HSE gives BiAg₃Se₄ in #121 (remark: doubtful: it includes the strain energy of another functional's geometry) a total energy with respect to the Pc structure of -66.92 meV per atom.